Mo(N(CH3)2)4 adsorbed on Mo(110) precovered with 11.4 H per nm², 1.75 nm² cell; r2SCAN+rVV10//rev-vdW-DF2 (remark: the same calculation in rev-vdW-DF2 missed its lab check on clean surfaces; an adsorbed state may be short-lived); change in E_ads with respect to the pristine surface (positive = less strongly bound): 1.10 eV
NO adsorbed on Ru(0001) in the presence of 1.3 preadsorbed ethylbenzene molecules per nm², 1.59 nm² cell, PhEt: ethylbenzene; rev-vdW-DF2 (remark: this method missed its lab check on clean surfaces; the clean surface's cell may differ in width); change in E_ads with respect to the pristine surface (positive = less strongly bound): -0.09 eV